Calculated properties

[PBE+D3(BJ)] aluminum chloride [C2/m, monoclinic], isolated sheet, 3-layer: average nearest-neighbour interatomic distance = 2.331 Å, vertical height h between the lowest and highest atoms = 14.43 Å, mean interlayer spacing ⟨d⟩ = 5.878 Å
[DFT-r2SCAN] body-centered cubic niobium, neutral interstitial hydrogen atom, cell size N_atoms = 32: greatest distance moved by any host atom = 0.075 Å
[PBE+D3(BJ)] WMoS2Se2 [Cm], sheet, 1 layer: IP = 5.43 eV
[DFT-PBEsol] TaCr2 [P63/mmc], (10-10) surface, 12.6 Å film (remark: doubtful): density of states within about 0.2 eV of the Fermi energy = 1.145 states/eV per atom